DFT results

| compound | system | method | remark | result |
|---|---|---|---|---|
| threefold-coordinated Si atom bonded to two Si and one O, close to the HfO2/Si(001) interface | 0.6 Å into the Si from interface 2, the lower (001) face of Si against HfO2, total charge 0, reaction: Si-H + HF → Si-F + H2 | r²SCAN+rVV10 + transition-state theory with a kT/h prefactor | one path at one site in one model; not checked against measurements | log10 of the ZPE-corrected forward rate constant in s⁻¹ at 125 °C -0.4; log10 of the ZPE-corrected forward rate constant in s⁻¹ at 400 °C 5.3; log10 kr (s⁻¹, ZPE-corrected, T = 125 °C) -17.3; log10 kr (s⁻¹, ZPE-corrected, T = 400 °C) -4.7 |
| Si dangling bond back-bonded to three Si atoms near the HfSiO4/Si(001) interface | 0.5 Å into the Si from interface 2, the lower (001) face of Si against HfSiO4, total charge 0, reaction: Si-F + H2O → Si-OH + HF | HSE06 + transition-state theory with a kT/h prefactor | one path at one site in one model; an end point may not be fully relaxed; not checked against measurements | log10 of the ZPE-corrected forward rate constant in s⁻¹ at 125 °C 6.0; log10 of the ZPE-corrected forward rate constant in s⁻¹ at 400 °C 9.1; log10 kr (s⁻¹, ZPE-corrected, T = 125 °C) 4.8; log10 kr (s⁻¹, ZPE-corrected, T = 400 °C) 8.3 |
| V_N near the interfaces of SiO2 on polar-terminated Al0.25Ga0.75N | 5.9 Å into the Al0.25Ga0.75N from interface 2, the N face, (000-1), of Al0.25Ga0.75N against SiO2, total charge +2, reaction: H in the N vacancy → the vacancy + H on a nearby anion | HISS + transition-state theory with a kT/h prefactor | one path at one site in one model; not checked against measurements | log10 of the ZPE-corrected forward rate constant in s⁻¹ at 125 °C -20.7; log10 of the ZPE-corrected forward rate constant in s⁻¹ at 400 °C -6.8 |
| S vacancy near the interface of a-Al2O3 on ML MoS2 | 1.5 Å into the monolayer MoS2 from interface 2, total charge +1, reaction: H in the S vacancy → the vacancy + H on a nearby anion | r²SCAN+rVV10 + transition-state theory with a kT/h prefactor | one path at one site in one model; not checked against measurements | log10 of the ZPE-corrected forward rate constant in s⁻¹ at 125 °C -7.4; log10 of the ZPE-corrected forward rate constant in s⁻¹ at 400 °C 1.1; log10 kr (s⁻¹, ZPE-corrected, T = 125 °C) -21.1; log10 kr (s⁻¹, ZPE-corrected, T = 400 °C) -7.0 |
| a Si dangling bond (backed by two O and one Ge) near the interface of SiO2 on Ge(001) | 1.1 Å into the amorphous SiO2 from interface 2, total charge 0, reaction: Si• + H2 → Si-H + H | LC-ωPBE + transition-state theory with a kT/h prefactor | one path at one site in one model; the dangling bond's spin starts on another atom; the bonds that change differ from those named; the released atom ends up bonded, not free; the same calculation in HSE06 missed its lab check | log10 of the ZPE-corrected forward rate constant in s⁻¹ at 125 °C -2.5; log10 of the ZPE-corrected forward rate constant in s⁻¹ at 400 °C 4.0; log10 kr (s⁻¹, ZPE-corrected, T = 125 °C) -2.9; log10 kr (s⁻¹, ZPE-corrected, T = 400 °C) 3.8 |
| Ge_2Si≡Ge• centre near the interface of SiO2 on relaxed Si0.25Ge0.75(001) | 0.5 Å into the Si0.25Ge0.75 from interface 2, total charge +1, reaction: Ge-H → bare Ge + H in a nearby bond | HSE06 + transition-state theory with a kT/h prefactor | one path at one site in one model; more than one step, with one saddle converged; a carrier stays in the bands, so the reacting atoms have another charge; this method missed its lab check | log10 of the ZPE-corrected forward rate constant in s⁻¹ at 125 °C -13.3; log10 of the ZPE-corrected forward rate constant in s⁻¹ at 400 °C -2.3; log10 kr (s⁻¹, ZPE-corrected, T = 125 °C) 4.8; log10 kr (s⁻¹, ZPE-corrected, T = 400 °C) 8.3 |
| near-interface N dangling bond back-bonded to three Ga atoms in Al2SiO5/GaN(0001) | 1.0 Å into the GaN from interface 2, the N face, (000-1), of GaN against Al2SiO5, total charge 0, reaction: N-H + H′2 → N-H′ + HH′ | HSE06 + transition-state theory with a kT/h prefactor | one path at one site in one model; not checked against measurements | log10 of the ZPE-corrected forward rate constant in s⁻¹ at 125 °C -14.1; log10 of the ZPE-corrected forward rate constant in s⁻¹ at 400 °C -2.8; log10 kr (s⁻¹, ZPE-corrected, T = 125 °C) -14.1; log10 kr (s⁻¹, ZPE-corrected, T = 400 °C) -2.8 |
| Ge dangling bond back-bonded to three Ge atoms near the Al2O3/Ge(001) interface | 0.6 Å into the Ge from interface 2, the lower (001) face of Ge against Al2O3, total charge 0, reaction: among the atoms of Ge• + HCl, a step that breaks O-Al, Al-Cl, O-H and Al-Cl and forms Ge-Cl, Ge-H and Al-O | HISS + transition-state theory with a kT/h prefactor | one path at one site in one model; a more direct path may be much lower; not checked against measurements | log10 of the ZPE-corrected forward rate constant in s⁻¹ at 125 °C -22.2; log10 of the ZPE-corrected forward rate constant in s⁻¹ at 400 °C -7.6; log10 kr (s⁻¹, ZPE-corrected, T = 125 °C) 4.0; log10 kr (s⁻¹, ZPE-corrected, T = 400 °C) 7.9 |
| Al dangling bond bonded to three N, close to the interface of Si3N4 on polar Al0.25Ga0.75N faces | 0.7 Å into the Al0.25Ga0.75N from interface 1, the metal face, (0001), of Al0.25Ga0.75N against Si3N4, total charge 0, reaction: Al-H → bare Al + H on a nearby anion | r²SCAN + transition-state theory with a kT/h prefactor | one path at one site in one model; not checked against measurements | log10 of the ZPE-corrected forward rate constant in s⁻¹ at 125 °C -14.9; log10 of the ZPE-corrected forward rate constant in s⁻¹ at 400 °C -3.3 |
| regular Si-N bond near the interface of nitrided SiO2 on the polar faces of 4H-SiC | 1.6 Å into the amorphous SiO2 from interface 1, the Si face, (0001), of 4H-SiC against nitrided SiO2, total charge 0, reaction: Si-N + H2 → Si-H + H-N | HSE06 + transition-state theory with a kT/h prefactor | one path at one site in one model; may include a change elsewhere in the stack; not checked against measurements | log10 of the ZPE-corrected forward rate constant in s⁻¹ at 125 °C -16.4; log10 of the ZPE-corrected forward rate constant in s⁻¹ at 400 °C -4.2; log10 kr (s⁻¹, ZPE-corrected, T = 125 °C) -2.7; log10 kr (s⁻¹, ZPE-corrected, T = 400 °C) 3.9 |
| oxygen vacancy near the interface between amorphous Al2O3 and ZnO(11-20) | 2.3 Å into the ZnO from interface 1, total charge +2, reaction: H in the O vacancy + H on a nearby anion → the vacancy + H2 | r²SCAN + transition-state theory with a kT/h prefactor | one path at one site in one model; the H2 is bound to the site; not checked against measurements | log10 of the ZPE-corrected forward rate constant in s⁻¹ at 125 °C 0.3; log10 of the ZPE-corrected forward rate constant in s⁻¹ at 400 °C 5.7 |
| a regular Zr-O bond near the interface of amorphous ZrO2 on amorphous Al2O3 | 1.3 Å into the amorphous ZrO2 from interface 1, total charge 0, reaction: Zr-O + H2 → Zr-H + H-O | r²SCAN+rVV10 + transition-state theory with a kT/h prefactor | one path at one site in one model; not checked against measurements | log10 of the ZPE-corrected forward rate constant in s⁻¹ at 125 °C 9.4; log10 of the ZPE-corrected forward rate constant in s⁻¹ at 400 °C 11.1; log10 kr (s⁻¹, ZPE-corrected, T = 125 °C) 4.8; log10 kr (s⁻¹, ZPE-corrected, T = 400 °C) 8.4 |
| dangling bond of O3≡Si• type near the SiO2/Si0.5Ge0.5(001) interface (Si0.5Ge0.5 strained to Si) | 3.6 Å into the amorphous SiO2 from interface 2, total charge 0, reaction: Si-H + HF → Si-F + H2 | r²SCAN+rVV10 + transition-state theory with a kT/h prefactor | one path at one site in one model; the reactants have a lower arrangement; not checked against measurements | log10 of the ZPE-corrected forward rate constant in s⁻¹ at 125 °C -0.1; log10 of the ZPE-corrected forward rate constant in s⁻¹ at 400 °C 5.4 |
| Si dangling bond back-bonded to three Si atoms near the Al2O3/Si(001) interface | 0.5 Å into the Si from interface 2, the lower (001) face of Si against Al2O3, total charge 0, reaction: Si-H + HF → Si-F + H2 | HSE06 + transition-state theory with a kT/h prefactor | one path at one site in one model; not checked against measurements | log10 of the ZPE-corrected forward rate constant in s⁻¹ at 125 °C -3.3; log10 of the ZPE-corrected forward rate constant in s⁻¹ at 400 °C 3.5; log10 kr (s⁻¹, ZPE-corrected, T = 125 °C) -10.9; log10 kr (s⁻¹, ZPE-corrected, T = 400 °C) -0.9 |
| V_O near the interfaces of SiO2 on polar-terminated GaN | 5.5 Å into the amorphous SiO2 from interface 2, the N face, (000-1), of GaN against SiO2, total charge 0, reaction: Si-Si + H2 → Si-H + H-Si | r²SCAN + transition-state theory with a kT/h prefactor | one path at one site in one model; may include a change elsewhere in the stack; not checked against measurements | log10 of the ZPE-corrected forward rate constant in s⁻¹ at 125 °C -11.1; log10 of the ZPE-corrected forward rate constant in s⁻¹ at 400 °C -1.1; log10 kr (s⁻¹, ZPE-corrected, T = 125 °C) -26.4; log10 kr (s⁻¹, ZPE-corrected, T = 400 °C) -10.1 |
| germanium dangling bond with three silicon neighbors near the interface between SiO2 and relaxed Si0.75Ge0.25(001) | 0.5 Å into the Si0.75Ge0.25 from interface 2, total charge 0, reaction: Ge• + H2O → Ge-OH + H | RPBE + transition-state theory with a kT/h prefactor | one path at one site in one model; the released atom ends up bonded, not free; the reactants have a lower arrangement; not checked against measurements | log10 of the ZPE-corrected forward rate constant in s⁻¹ at 125 °C 3.4; log10 of the ZPE-corrected forward rate constant in s⁻¹ at 400 °C 7.5 |
| a regular Al-O bond near the interface of Al2O3 on As-terminated In0.5Ga0.5As(001) | 1.7 Å into the amorphous Al2O3 from interface 1, the upper As-terminated (001) face of In0.5Ga0.5As against Al2O3, total charge 0, reaction: Al-O + H2 → Al-H + H-O | r²SCAN + transition-state theory with a kT/h prefactor | one path at one site in one model; may include a change elsewhere in the stack; not checked against measurements | log10 of the ZPE-corrected forward rate constant in s⁻¹ at 125 °C 0.9; log10 of the ZPE-corrected forward rate constant in s⁻¹ at 400 °C 6.0; log10 kr (s⁻¹, ZPE-corrected, T = 125 °C) -4.9; log10 kr (s⁻¹, ZPE-corrected, T = 400 °C) 2.6 |
| As• site back-bonded to two Ga and one As, near the interface of Al2O3 grown on As-terminated GaAs(001) | 1.6 Å into the GaAs from interface 2, the lower As-terminated (001) face of GaAs against Al2O3, total charge 0, reaction: As-H + H′2 → As-H′ + HH′ | HSE06 + transition-state theory with a kT/h prefactor | one path at one site in one model; an end point may not be fully relaxed; more than one step, with one saddle converged; the path dips below its start; not checked against measurements | log10 of the ZPE-corrected forward rate constant in s⁻¹ at 125 °C 3.6; log10 of the ZPE-corrected forward rate constant in s⁻¹ at 400 °C 7.7 |
| carbon dangling bond back-bonded to three silicon atoms near the interface of Al2O3 with the (0001) face of 4H-SiC | 0.9 Å into the 4H-SiC from interface 2, the C face, (000-1), of 4H-SiC against Al2O3, total charge 0, reaction: C-H + H′2 → C-H′ + HH′ | RPBE + transition-state theory with a kT/h prefactor | one path at one site in one model; the same calculation in HSE06 missed its lab check | log10 of the ZPE-corrected forward rate constant in s⁻¹ at 125 °C -1.9; log10 of the ZPE-corrected forward rate constant in s⁻¹ at 400 °C 4.4; log10 kr (s⁻¹, ZPE-corrected, T = 125 °C) -1.9; log10 kr (s⁻¹, ZPE-corrected, T = 400 °C) 4.4 |
| a Si dangling bond (backed by one Ge, one O and one Si) near the interface of HfO2/SiO2 on Si0.5Ge0.5(001) strained to Si | 0.4 Å into the Si0.5Ge0.5 from interface 4, the lower (001) face of Si0.5Ge0.5 against SiO2, total charge 0, reaction: Si-H + H′2 → Si-H′ + HH′ | HISS + transition-state theory with a kT/h prefactor | one path at one site in one model; the same calculation in HSE06 missed its lab check | log10 of the ZPE-corrected forward rate constant in s⁻¹ at 125 °C -18.1; log10 of the ZPE-corrected forward rate constant in s⁻¹ at 400 °C -5.2 |
| O vacancy near the interface of a-Al2O3 on ML WSe2 | 1.7 Å into the amorphous Al2O3 from interface 1, total charge 0, reaction: the O vacancy + H2 → 2 H on its cations | HSE06+D3(BJ) + transition-state theory with a kT/h prefactor | one path at one site in one model; an end point may not be fully relaxed; may include a change elsewhere in the stack; not checked against measurements | log10 of the ZPE-corrected forward rate constant in s⁻¹ at 125 °C 0.5; log10 of the ZPE-corrected forward rate constant in s⁻¹ at 400 °C 5.8; log10 kr (s⁻¹, ZPE-corrected, T = 125 °C) -8.1; log10 kr (s⁻¹, ZPE-corrected, T = 400 °C) 0.7 |
| regular Si-O bond near the interface of orthorhombic HfO2(100) on amorphous SiO2 | 0.6 Å into the amorphous SiO2 from interface 1, total charge 0, reaction: among the atoms of Si-O + H2O, a step that breaks Hf-O, Hf-O and O-H and forms Hf-O and O-H | r²SCAN + transition-state theory with a kT/h prefactor | one path at one site in one model; a more direct path may be much lower; not checked against measurements | log10 of the ZPE-corrected forward rate constant in s⁻¹ at 125 °C -9.6; log10 of the ZPE-corrected forward rate constant in s⁻¹ at 400 °C -0.2; log10 kr (s⁻¹, ZPE-corrected, T = 125 °C) 9.1; log10 kr (s⁻¹, ZPE-corrected, T = 400 °C) 10.9 |
| an O vacancy near the interface of HfO2/SiO2 on Si0.75Ge0.25(001) strained to Si | 2.6 Å into the amorphous SiO2 from interface 1, the upper (001) face of Si0.75Ge0.25 against SiO2, total charge 0, reaction: among the atoms of Si-Si + HF, a step that breaks F-H and forms Hf-O, O-Hf, Si-H and Si-F | r²SCAN+rVV10 + transition-state theory with a kT/h prefactor | one path at one site in one model; a more direct path may be much lower; the reactants have a lower arrangement; not checked against measurements | log10 of the ZPE-corrected forward rate constant in s⁻¹ at 125 °C 5.7; log10 of the ZPE-corrected forward rate constant in s⁻¹ at 400 °C 8.9 |
| regular In-O bond near the interface of Al2O3 on In-terminated InP(001) | 0.5 Å into the amorphous Al2O3 from interface 1, the upper cation-terminated (001) face of InP against Al2O3, total charge 0, reaction: In-O + H2 → In-H + H-O | HSE06 + transition-state theory with a kT/h prefactor | one path at one site in one model; the bonds that change differ from those named; may include a change elsewhere in the stack; not checked against measurements | log10 of the ZPE-corrected forward rate constant in s⁻¹ at 125 °C 9.9; log10 of the ZPE-corrected forward rate constant in s⁻¹ at 400 °C 11.4 |